Computed values

formula	case	method	remark	result
pristine tungsten (110) substrate	surface W atom (bonded to 10 W, and to N of the adsorbate; 0.1 Å above the adsorbate-free surface's top heavy atom; one of 2 alike) beside the adsorbed product of the step SiMe3* → SiMe2* + Me* (earlier: SiMe3(NMe2) dissociates at its bond to NMe2), coverage 0.88 per nm²	RPBE ΔSCF on r2SCAN+rVV10 geometries	its lab check passed, but had no case like this; the product may have lower forms	binding energy of the W 4f7/2 photoemission line (zero at the Fermi level, calibrated using one measured line) 31.20 eV; ΔE$_{B}$(W 4f7/2) relative to the substrate line -0.19 eV
clean (110) surface of RuAl	W atom (bonded to 6 F, and to Ru of the surface) of intact adsorbed WF6, coverage 1.00 per nm²	PBEsol ΔSCF on r2SCAN+rVV10 geometries	its lab check passed, but had no case like this; partly dissociated, with a bond stretched by over 18%; its calibration, in a metal, may not carry over; at best metastable, as a reacted form is lower; less sure for a transition metal in a compound	binding energy of the W 4f7/2 photoemission line (zero at the Fermi level, calibrated using one measured line) 33.85 eV
W(110)/a-HfO$_{2}$/W(110)	W atom (bonded to 14 W at 2.71 to 3.20 Å; 4.4 Å into the electrode from the electrode's outer plane) in a stack	r2SCAN ΔSCF	atoms' shifts narrowly missed their lab check; one small model of the interface; the stack has a lower, rebuilt form	tungsten 4f7/2 photoelectron binding energy E$_{b}$ below the Fermi level, calibrated to one experimental reference line 31.07 eV; E$_{B}$(W 4f) − mean E$_{B}$(W 4f, electrode interior) -0.01 eV